Calculated properties

Ga vacancy near the pseudomorphic Al0.25Ga0.75N/GaN(0001) interface, 6.2 Å into the GaN from interface 1, the Ga face, (0001), of GaN against Al0.25Ga0.75N, at a site bonded to 4 N | HSE (remark: one site in one model; the defect moves or rebonds away from this site; this method missed its lab check) | isotropic hyperfine coupling constant A_iso of the 14N nucleus with the most spin density, charge state +4 33.8 MHz
cubic Y2O3 (space group Ia-3), Zr on Y's site next to a vacancy of Y, charge -1, spin 1/2, on the Y site with 6 O at a mean 2.28 Å and the Y site with 6 O at a mean 2.28 Å, about C1 symmetry, nucleus: O with 3 Y at 2.28 to 2.40 Å, with the most spin | HSE (remark: this charge is never the stable one) | a_iso(¹⁷O) -40.8 MHz | ¹⁷O dipolar hyperfine coupling T (A∥ = a_iso + 2T) -126 MHz | ¹⁷O quadrupolar coupling constant C_Q -16.0 MHz | quadrupolar asymmetry parameter η_Q 0.03 | site spin magnetisation (Voronoi-cell integration) 0.887 electrons | s-projected spin magnetization within the atom's PAW sphere 0.012 electrons
α-cristobalite SiO2(101) with 4.9 single Si-OH groups per nm², reaction O-Fe(C5H5)* + N2H4 → O-Fe(NHNH2)* + CpH (co-reactant's ligand exchange; following O-H* + FeCp2 → O-Fe(C5H5)* + CpH; the grafted Fe is bonded to one O and one OH of the surface), 1.63 nm² cell | ωB97M-V//r²SCAN+rVV10 (remark: r2SCAN+rVV10 missed its lab check on barriers; a lower path may exist) | forward reaction barrier from the adsorbed state 1.72 eV | E_TS relative to separated reactants 0.70 eV | energy barrier of the reverse surface reaction, from adsorbed products 0.46 eV | ΔE‡_overall, largest rise from any state to a subsequent one, desorption step included 1.79 eV
the reaction Al(CH3)3* → Al(CH3)2* + CH3* on Al-terminated D023-ZrAl3(110) | rev-vdW-DF2 (remark: this method missed its lab check; it probably has a faster way to split; further bonds break past the saddle; the top lies below the separated reactants or products) | activation energy from the adsorbed reactant 0.01 eV | apparent activation energy relative to the gas-phase reactant -1.22 eV